Calculated properties

formula	space group	case	method	remark	result
h-BN	P63/mmc	Bi on B's site	HSE	-	distance from the Bi atom to its nearest neighbour, N (charge +1) 2.02 Å; displacement of the Bi atom from the lattice site (charge +1) 0.97 Å; distance from the Bi atom to its nearest neighbour, N (charge 0) 2.05 Å; displacement of the Bi atom from the lattice site (charge 0) 0.92 Å; distance from the Bi atom to its nearest neighbour, N (charge -2) 2.13 Å; displacement of the Bi atom from the lattice site (charge -2) 1.15 Å
the reaction MoCp2* → Mo(cyclo[CCHCHCHCH])(Cp)* + H* on Mo(111)	-	-	harmonic transition-state theory on optB88-vdW//rev-vdW-DF2	the same calculation in rev-vdW-DF2 missed its lab check on barriers	log10 of the forward rate constant in s⁻¹ (200 °C) 7.4; log10 of the forward rate constant in s⁻¹ (300 °C) 8.5; log10 of the forward rate constant in s⁻¹ (400 °C) 9.3; log10 of the backward rate constant in s⁻¹ (300 °C, per site at unit coverages) 5.9
bare TiN(100)	-	ordered monolayer of the sulfonic acid C12H26O3S (R-SO3H → RSO3* + ½ H2, R = dodecyl)	optB88-vdW on rev-vdW-DF2 geometries	this kind of calculation missed its lab check	packing density with the lowest energy per molecule (out of 3.2, 3.74 and 4.48) 3.20 molecules/nm²
single N-for-O substitution in an amorphous oxide with cation composition In:Ga:Zn = 3:2:1	-	at an O position whose bonds measured 1.86 and 1.95 Å to Ga and 2.15 Å to In before the defect was introduced	DD-PBE0	a learned potential made the glass; not checked against measurements, and a related check on crystals missed; a single hole may be bound too weakly; one site in one model	effective correlation energy U 0.24 eV
D022 TaAl3	I4/mmm	at the r2SCAN equilibrium geometry	r2SCAN + SOC	-	ballistic conductance per area (across the (001) plane) 0.0915 ×10¹⁵ S/m²; ballistic conductance per area (across the (100) plane) 0.0960 ×10¹⁵ S/m²; ballistic conductance per area (across the (110) plane) 0.0928 ×10¹⁵ S/m²; ballistic conductance per area (across the (101) plane) 0.0991 ×10¹⁵ S/m²; ballistic conductance per area (across the (111) plane) 0.0954 ×10¹⁵ S/m²
NiSrGe2	Cmcm	crystal structure from r2SCAN, cell edges c, a, b in order of increasing length	GGA-PBEsol	-	product ρλ of resistivity and mean free path (constant mean free path, along a) 13.1 ×10⁻¹⁶ Ω m²; product ρλ of resistivity and mean free path (constant mean free path, along b) 24.0 ×10⁻¹⁶ Ω m²; product ρλ of resistivity and mean free path (constant mean free path, along c) 9.41 ×10⁻¹⁶ Ω m²; product ρλ of resistivity and mean free path (constant mean free path, from the conductivity's mean over directions) 13.4 ×10⁻¹⁶ Ω m²
a single Rh adatom on Si(100)-(2×1), with one Cl on each dimer atom	-	-	r2SCAN+rVV10	-	distance to the nearest Si atom (at the easiest hop's saddle) 2.25 Å; height above the clean surface's outermost atom (at the easiest hop's saddle) -2.20 Å; Bader charge (at the easiest hop's saddle) -0.78 e; magnitude of its Hirshfeld spin moment (at the easiest hop's saddle) 0.51 μB
amorphous multicomponent oxide with In, Ga and Zn cations in a mole ratio of 2:1:2	-	In atom (neighbours O at 2.08, 2.10, 2.23, 2.30, 2.33 and 2.52 Å; nearest metal Zn at 3.13 Å; 3.67 Å from the defect) at an O vacancy (charge +1; the missing O was bonded to 2 In and 2 Zn; nearest metals In at 2.3 Å, In at 2.3 Å, Zn at 2.7 Å, Zn at 3.1 Å and In at 3.7 Å)	r²SCAN	a learned potential made the glass; it may ionize in a larger cell; this form is never the stable one in HSE06	net s spin on the atom (in its PAW sphere) 0.006 electrons; net p spin on the atom (in its PAW sphere) 0.001 electrons; net d spin on the atom (in its PAW sphere) 0.000 electrons
thermal atomic layer deposition of PtSi from sequential Pt(PF3)4 and Si2H6 pulses on the silicon-terminated PtSi(011) surface (lattice parameters b < a < c)	-	doses: 10 Pa for 2 s then 100 Pa for 10 s, with 5 s purges	a mean-field microkinetic model on rev-vdW-DF2 (worse than guessing on published processes)	this model missed its lab check; growth from the precursor alone may be false; its growth probably isn't truly self-limited; saturation is unsure, as dense layers rebuild the surface; unlimited, CVD-like growth from an endless supply of gas	net Pt growth per cycle (300 °C) 1.2 atoms/nm²; net Si growth per cycle (300 °C) 1.2 atoms/nm²; net Pt growth per cycle (400 °C) 2.0 atoms/nm²; net Si growth per cycle (400 °C) 2.0 atoms/nm²
diamond-cubic Ge	Fd-3m	Sn migration by the interstitial mechanism, path: the lowest for long-range travel, charge +2	r²SCAN	a rival form or path lies close; this method missed its lab check	migration volume (positive if pressure raises the barrier) 0.2 Å³; slope of the migration barrier with tensile biaxial strain in the (001) plane -1 meV/%; slope of the migration barrier with tensile strain under uniaxial stress along [110] (minimum over orientations) -23 meV/%; slope of the migration barrier with tensile strain under uniaxial stress along [110] (maximum over orientations) 22 meV/%
the aqueous cleavage of the Si-N bond of Si(NHSiH3)(NH2)2-NH2 (a cluster model of silicon nitride) by water	-	3 further explicit waters, in pure water, associative path	ωB97M-V/C-PCM//B3LYP-D4	this method missed its lab check; in ωB97M-V/SMD it lies below a neighboring minimum, so is no barrier from that side	Gibbs energy of the third transition state relative to the separated reactants (H transfer, 25 °C) 12.8 kJ/mol
first intermediate in the aqueous cleavage of the Si-O bond of C6H18O3Si3 (SMILES C[Si]1(C)O[Si](C)(C)[O:2][Si:1](C)(C)O1, between its mapped atoms) by acid hydrolysis with H3O⁺	-	3 further explicit waters, etchant at 1 mol/L, associative path; at this point: adduct	ωB97M-V/SMD//B3LYP-D4	-	Si-O Wiberg bond order (bond to the leaving group) 0.72; intrinsic atomic orbital charge on the central Si 1.64 e; intrinsic atomic orbital charge on the leaving O -0.98 e
(2×2)-O_fcc/Ir(111) at θ_O = 0.25	-	O atom (bonded to 2 H, and to Ir of the surface) of intact adsorbed H2O, coverage 0.98 × 10¹⁴ cm⁻²	RPBE ΔSCF on r2SCAN+rVV10 geometries	-	core-level O 1s binding energy (from the Fermi level, calibrated to one measured line) 533.48 eV
gaseous Zn(allyl)Cl⁻	-	doublet, anion of: (allyl)chlorozinc	ωB97X-D3(BJ)	-	shortest Zn-C distance (center to ligand) 2.076 Å; longest Zn-C distance (center to ligand) 3.813 Å; Zn-Cl distance 2.311 Å; Cl-Zn-allyl angle 105 degrees
gas-phase fragmentation of the ZrCl4(AsH3)⁻ anion to ZrCl3(AsH3)⁻ and atomic chlorine	-	-	ωB97M-V//ωB97X-D3(BJ)	not checked against measurements	dissociation energy at 0 K 5.00 eV
Ru(0001) bearing 6.0 terrace Cl per nm²	-	etch step *RuCl3 + *Cl → RuCl4(g) (the Ru is an adatom, and takes Cl from the terrace), 1.01 nm² slab cell	rev-vdW-DF2//r2SCAN+rVV10	not checked against measurements	reaction energy (to the adsorbed products, before desorption) -0.41 eV